PBE predicts that cubic perovskite LaAlO3 (under biaxial strain of +4.5% in the (111) plane, other dimensions fixed) has a lowest Γ-point phonon frequency excluding acoustic modes (imaginary reported as negative) of -40.64 cm⁻¹.

PET-OMat-S (machine-learned potential) gives CrCoO3 (R3c) (remark: not the ground state) a lowest Γ-point phonon frequency excluding acoustic modes (imaginary reported as negative) of 238.8 cm⁻¹.

PBEsol predicts that Pb2HfTiO6 (P4mm) has a lowest Γ-point phonon frequency excluding acoustic modes (imaginary reported as negative) of 38.45 cm⁻¹, an ε∞ (isotropic average) of 6.560, a directionally averaged long-wavelength refractive index of 2.561 and a Δn (ne − no) of -0.082.

PET-OMat-S (machine-learned potential) gives PdNi3 (P4/mmm) a lowest Γ-point phonon frequency excluding acoustic modes (imaginary reported as negative) of 121.4 cm⁻¹.

PBEsol gives Cd3GaN (Pm-3m) a lowest Γ-point phonon frequency excluding acoustic modes (imaginary reported as negative) of -36.12 cm⁻¹.

MACE-MPA-0 (machine-learned potential) gives ordered In1.5Al0.5O3 (R3) a lowest Γ-point phonon frequency excluding acoustic modes (imaginary reported as negative) of 127.7 cm⁻¹.

PBE gives HfO2 (P4_2/nmc) a lowest Γ-point phonon frequency excluding acoustic modes (imaginary reported as negative) of 54.71 cm⁻¹, an ε∞ (isotropic average) of 4.926, a directionally averaged long-wavelength refractive index of 2.219 and a Δn (ne − no) of -0.111. As measured, HfO2 (phase not stated) has an electronic permittivity of 4 (from refractive index squared) and a refractive index of 2.08 (at 480 nm).

PET-OMat-S (machine-learned potential) gives Au2PdAg (F-43m) a lowest Γ-point phonon frequency excluding acoustic modes (imaginary reported as negative) of 95.72 cm⁻¹.

PBEsol predicts that ordered PbS0.5Se0.5 (P3m1) has a lowest Γ-point phonon frequency excluding acoustic modes (imaginary reported as negative) of 33.13 cm⁻¹.

GFN1-xTB (tight binding) gives Nb3ReS8 (R3m) a lowest Γ-point phonon frequency excluding acoustic modes (imaginary reported as negative) of 97.42 cm⁻¹.

PET-OMat-S (machine-learned potential) predicts that zinc-blende InP (F-43m) (-2% uniaxial strain along [110]) has a lowest Γ-point phonon frequency excluding acoustic modes (imaginary reported as negative) of 285.4 cm⁻¹.

PBE predicts that TiSiO4 (Cmmm) has a lowest Γ-point phonon frequency excluding acoustic modes (imaginary reported as negative) of 25.52 cm⁻¹.

PET-MAD-S 1.6+D3(BJ) (machine-learned potential) gives KLiAu2S2 (Amm2) (+1.6% biaxial strain in the (001) plane) a lowest Γ-point phonon frequency excluding acoustic modes (imaginary reported as negative) of -178.2 cm⁻¹.

CHGNet 0.3.0 (machine-learned potential) gives Li2SnO2 (P-3m1) a lowest Γ-point phonon frequency excluding acoustic modes (imaginary reported as negative) of 122.3 cm⁻¹.

WC predicts that ordered W0.5Mo0.5 (Cmmm) ((001) plane strained biaxially by -3.6%) has a lowest Γ-point phonon frequency excluding acoustic modes (imaginary reported as negative) of 141.0 cm⁻¹.

LDA gives TiNbRu2 (Fm-3m) a lowest Γ-point phonon frequency excluding acoustic modes (imaginary reported as negative) of 181.6 cm⁻¹.

LDA predicts that zinc-blende BP (F-43m) ((001) plane strained biaxially by +1.5%) has a lowest Γ-point phonon frequency excluding acoustic modes (imaginary reported as negative) of 807.7 cm⁻¹.

PBE predicts that Cs2AgInCl6 double perovskite (at 1.5 GPa) has a lowest Γ-point phonon frequency excluding acoustic modes (imaginary reported as negative) of 31.78 cm⁻¹ and a Δn (ne − no) of 0.000.

r2SCAN+D3(BJ) predicts that TiRu2Al (P4/mmm) has a lowest Γ-point phonon frequency excluding acoustic modes (imaginary reported as negative) of 161.9 cm⁻¹.

MACE-MPA-0 (machine-learned potential) predicts that MgZn4S4Se (R3m) has a lowest Γ-point phonon frequency excluding acoustic modes (imaginary reported as negative) of 43.30 cm⁻¹.

MACE-MPA-0 (machine-learned potential) gives Ta2MoWSi8 (C222) a lowest Γ-point phonon frequency excluding acoustic modes (imaginary reported as negative) of 95.20 cm⁻¹.

GFN1-xTB (tight binding) gives ordered Si0.125Ge0.875 (Amm2) (+2% strain along the [010] axis, no transverse cell relaxation) a lowest Γ-point phonon frequency excluding acoustic modes (imaginary reported as negative) of 53.25 cm⁻¹.

PBEsol gives TaWAs2 (Pmm2) (-2.4% biaxial strain in the (100) plane) a lowest Γ-point phonon frequency excluding acoustic modes (imaginary reported as negative) of 73.02 cm⁻¹.

PET-MAD-S 1.6+D3(BJ) (machine-learned potential) predicts that HgBe2SeTe2 (Imm2) has a lowest Γ-point phonon frequency excluding acoustic modes (imaginary reported as negative) of 36.17 cm⁻¹.